Calculations on a free-standing (100) film of 6 cation layers cut from polar orthorhombic (Pca21) ZrO2 (polar axis c, at -3% biaxial strain, bare) with LDA on r2SCAN+rVV10 geometries (remark: not checked against measurements) yield a surface energy (mean of both faces, relative to the equally strained crystal) of 1.81 J/m², an energy relative to the bulk monoclinic (P21/c) phase without strain of 524.9 meV per cation, an energy of the equally strained crystal that it was cut from relative to the bulk monoclinic (P21/c) phase without strain of 67.9 meV per cation and a magnitude of the difference between its faces' vacuum levels of 0.00 eV.
With r2SCAN+rVV10, we obtain for a slab model of the orthorhombic Pca21 HfO2 (010) surface (free-standing, 4 cation layers) (polar axis c, bare) (remark: not checked against measurements; it may have no barrier to the lower form; only metastable) a surface energy (mean of both faces) of 2.31 J/m², an energy relative to the bulk monoclinic (P21/c) phase of 994.7 meV per cation, an energy above the lowest structure found for this film of 141 meV per cation and a magnitude of the difference between its faces' vacuum levels of 0.00 eV.
With PBEsol on r2SCAN+rVV10 geometries, we obtain for an m-Hf0.5Zr0.5O2 (111) slab in vacuum (P21/c, 6 cation layers) (Hf and Zr in alternate planes, bare) (remark: not checked against measurements) a surface energy (mean of both faces) of 1.34 J/m², an energy relative to the bulk monoclinic (P21/c) phase of 341.6 meV per cation and a magnitude of the difference between its faces' vacuum levels of 0.01 eV.